Simulation summary

When Ba2CuTeS5 (space group Cmc2_1) is calculated with r2SCAN+rVV10, the ΔE_f is -1.15 eV/atom.
When YSc3Pt4 (space group P4/mmm) is calculated with r²SCAN, the small-sphere absorption in water over the 400–700 nm range is 32 μm²/μm³ and the small-sphere absorption in water over the 700–1350 nm range is 6.1 μm²/μm³.
We ran r²SCAN on NiAu (space group P4/nmm) and found that its reflectivity (450 nm) is 57 %, its reflectivity (550 nm) is 66 %, its reflectivity (633 nm) is 72 % and its reflectivity (650 nm) is 73 %.
When Ba2SrPd4Sb3 (space group P-4m2) is calculated with r2SCAN+rVV10, the unscreened plasma frequency is 2.90 eV, the r.m.s. Fermi speed is 4.26 ×10⁵ m/s, the ρλ is 27.2 ×10⁻¹⁶ Ω m², the ω_p,min is 2.21 eV, the maximum plasma energy ħω_p is 3.18 eV and the resistivity scaling figure of merit ρλ for the best axis is 22.0 ×10⁻¹⁶ Ω m².
When Mg4Ir2InSn (space group P-6m2) is calculated with r²SCAN, the unscreened plasma frequency is 4.80 eV, the r.m.s. Fermi speed is 5.19 ×10⁵ m/s, the ρλ is 12.9 ×10⁻¹⁶ Ω m², the ω_p,min is 3.39 eV, the maximum plasma energy ħω_p is 5.37 eV and the resistivity scaling figure of merit ρλ for the best axis is 11.2 ×10⁻¹⁶ Ω m².
We ran r²SCAN on Nb4AgGaC2 (space group P-6m2) and found that its elastic shear modulus is 78.7 GPa, its Young's modulus E is 206 GPa, its Poisson's ratio is 0.31, its mass per unit volume is 8.02 g cm⁻³, its bulk modulus −V(∂P/∂V) is 176 GPa and its Ranganathan–Ostoja-Starzewski anisotropy index is 0.17.
When Sr2PH (space group P2_1/c) is calculated with r²SCAN, the Bader partial charge averaged over Sr sites is 1.43 e, the Bader partial charge averaged over P sites is -2.06 e and the Bader partial charge averaged over H sites is -0.79 e.
We ran r²SCAN on Li2UO4 (space group Pnma) and found that its valence-band separation E_v1 − E_v2 is 0.00 eV.
When ordered Sn0.5Ge0.5F3 (space group C2/c) is calculated with r²SCAN, the band gap pressure coefficient is 2.7 meV/GPa, the calculated hydrostatic deformation potential of the gap (dE_g/dlnV) is -0.06 eV, the calculated hydrostatic deformation potential of the lowest direct gap (dE/d ln V) is -0.15 eV and the bulk modulus −V(∂P/∂V) is 21.7 GPa.
We ran r²SCAN on Si2BAs (space group I-42d) and found that its valence-band separation E_v1 − E_v2 is 0.00 eV.
When Sc3CuSi2 (space group Pnma) is calculated with r²SCAN, the small-sphere absorption in water over the 400–700 nm range is 19 μm²/μm³ and the small-sphere absorption in water over the 700–1350 nm range is 4.7 μm²/μm³.
When InPuCl4 (space group C2/c) is calculated with r2SCAN+rVV10, the ΔE_hull is 61 meV/atom, the cohesive energy (E_coh) is 3.89 eV/atom, the mass per unit volume is 4.56 g cm⁻³ and the E_form (SOC) is -1.935 eV/atom.
We ran r²SCAN on Dy2CuGe4O12 (space group P-1) and found that its B_0 is 103 GPa.
When Cs3Pu4Cl12 (space group Im-3) is calculated with r2SCAN+U, the ΔE_f is -2.35 eV/atom.
We ran r²SCAN on ScTiNi (space group Pnma) and found that its elastic stiffness constant C44 is 60.6 GPa, its elastic stiffness constant C55 is 28.2 GPa and its elastic stiffness constant C66 is 56.3 GPa.
When KTlIn2Br4 (space group P2/m) is calculated with r2SCAN+rVV10, the average volume per atom is 35.5 Å³/atom.